In2CuGa3O6 (C2/m), -1.5% biaxial strain in the (001) plane
functional: r2SCAN meta-GGA
DOS within ~0.4 eV of E_F: 0.207 states/eV per atom
strain energy per atom: 5.713 meV/atom
average in-plane normal stress (+ tensile, − compressive): -5.157 GPa